Crystal; Symmetry; Functional; Volume per atom [Å³ per atom]
CsRbNa2Ti2O6; Amm2; PBEsol; 15